| formula | space group | method | remark | energy of mixing from BaRuPF and BaRuAsF in the P4/nmm structure [meV/atom] |
|---|---|---|---|---|
| Ba2Ru2AsPF2 | Imma, no. 74 | vdW-DF-C09 | doubtful: it includes the strain energy of another functional's geometry | -0.687 |
| Ba4Ru4AsP3F4 | I4mm, no. 107 | vdW-DF-C09 | doubtful: it includes the strain energy of another functional's geometry | -0.055 |